Calculated properties

## wurtzite BeO (space group P63mc), B on Be's site next to F on O's site, charge +1, Cs symmetry
HSE06 at r2SCAN's lattice results
average distance between the defect B atom and 3 neighboring O atoms: 1.499 Å
average distance between the defect F atom and 3 neighboring Be atoms: 1.664 Å